1. CoRh5Al4 (P4/mmm): r2SCAN local magnetic moment on Co 2.28 μ_B